Computed values

Calculations on LaGeSbO6 in P312 with r²SCAN+U ΔSCF, scaled to measurement yield an est. first 4f-to-5d transition energy of Ce(III) in absorption of 3.75 eV. With DD-r²SCANH, we obtain for β-Al2TiO5 in Cmcm, No. 63 a DD-r2SCANH minimum direct gap minus fundamental gap of 0.26 eV. With HSE06 hybrid DFT, we obtain for Be2GeO4 in I-42d, No. 122 an average volume per atom of 8.6 Å³/atom. Calculations on NdSiC6 in P6/mmm, No. 191 with r²SCAN+D4 yield a ΔH_f of -0.17 eV per atom. Calculations on a dilute Te solute in Y16Si11Te in P-4, No. 81 with r2SCAN meta-GGA yield a solution energy E_sol of the solute of -2.38 eV, an enthalpy of solution of the dopant at saturation of 0.62 eV and a dopant relaxation volume of 6.1 Å3. Calculations on MgHg4TeSe4 in I-4 with r²SCAN+rVV10 yield a D_calc of 7.17 g/cm3, a formation energy with respect to competing phases of 35 meV/atom and a cohesive energy (E_coh) of 2.25 eV per atom. With r2SCAN meta-GGA, we obtain for Cs2BaSiO4(100) in Cmce, No. 64 an E_surf of 0.51 J m-2. Calculations on NaSrAlH2F4 in P3, No. 143 with derived from HSE06, and from the study of self-trapping (r²SCAN+rVV10, with the carrier's self-interaction removed), with any spin-orbit correction yield a calculated E_g (incl. any SOC shift) − STH level depth of 0.98 eV. Calculations on B2SO6(110) in I-42m, No. 121 with r²SCAN+rVV10 yield an E_surf of 0.22 J m-2. With r2SCAN meta-GGA, we obtain for BiCuO2 in C2/c, No. 15 a magnetization M of 0.00 μ_B/atom. Calculations on chalcopyrite CuBSe2 in I-42d with HSE06 hybrid DFT yield a magnetization M of 0.00 μ_B/atom. With r2SCAN meta-GGA, we obtain for BaV4C4 in Cmmm, No. 65 an average volume per atom of 14.2 Å³/atom. With HSE06+D3, we obtain for MgBeSiC2 in P3m1, No. 156 an average volume per atom of 9.1 Å³/atom. With HSE06 hybrid DFT, we obtain for VFeRuAl in F-43m, No. 216 a calculated smallest direct gap of 1.04 eV and a calculated band gap with SOC of 0.71 eV. With r2SCAN meta-GGA, we obtain for Y2FeTiO6 in P21/c, No. 14 an average volume per atom of 11.4 Å³/atom. With r²SCAN0, we obtain for Sr8Ca7CrO16 in P-1, No. 2 a ΔH_f of -2.95 eV per atom. Calculations on rock-salt PbSe in Fm-3m, No. 225 with HSEsol yield a magnetization M of 0.00 μ_B/atom. With r2SCAN meta-GGA, we obtain for the (119) surface of Pd8Au7In3 in Amm2 (remark: on the first side of (119), with the saddle 0.16 eV below the gas) a r2SCAN activation energy for H2 dissociation from the gas phase of 0 eV. With r2SCAN meta-GGA, we obtain for AlGeO2(AsO4) in P1 a D_calc of 3.64 g/cm3, a formation energy with respect to competing phases of 61 meV/atom and a cohesive energy (E_coh) of 5.04 eV per atom. With HSEsol, we obtain for Ba12Zn11Zr2SnS28 in Fmm2, No. 42 a magnetization M of 0.00 μ_B/atom. Calculations on RbScZr2O2N2 in R3m, No. 160 with r2SCAN meta-GGA yield an incompressibility of 157 GPa. Calculations on Ca3Zn3Al10Te20 in P1, No. 1 with r2SCAN meta-GGA yield a ΔH_f of -0.74 eV per atom. Calculations on BeGa23Nb5PO48 in P1, No. 1 with r2SCAN meta-GGA yield a D_calc of 5.48 g/cm3, a formation energy with respect to competing phases of 57 meV/atom and a cohesive energy (E_coh) of 5.31 eV per atom. With TASK, we obtain for AlRhO3 in R3c a calculated TASK band gap indirectness (E_dir − E_g) of 0.10 eV. With r²SCAN+U, we obtain for LiVO3 in R-3, No. 148 a magnetization M of 0.00 μ_B/atom. Calculations on Pt3Te8(11-20) in R-3, No. 148 with RPBE yield an E_surf of 0.11 J m-2. Calculations on CsScIr5Si2 in P4/mmm with r2SCAN meta-GGA yield a ΔH_f of -0.51 eV per atom. With r²SCAN+rVV10, we obtain for GdO(01-12) in R-3m, No. 166 a VBM depth below vacuum of 2.87 eV. With r2SCAN meta-GGA, we obtain for V4AlSi2As5 in Cmm2, No. 35 a G of 112 GPa and a Young's modulus of elasticity of 266 GPa. With r2SCAN meta-GGA, we obtain for YHf2WRe5 in Cmcm, No. 63 a ΔH_f of -0.32 eV per atom. Calculations on InZr2CS2(0001) in P-3m1, No. 164 with r2SCAN meta-GGA yield an E_surf of 0.05 J m-2. With r2SCAN meta-GGA, we obtain for ZrFeAl in Imma, No. 74 a √⟨v_F²⟩ of 3.83 10⁵ m/s, a Drude plasma frequency for E ∥ a of 3.81 eV, a plasma frequency ω_p along b of 2.77 eV and an ω_p,c of 4.06 eV.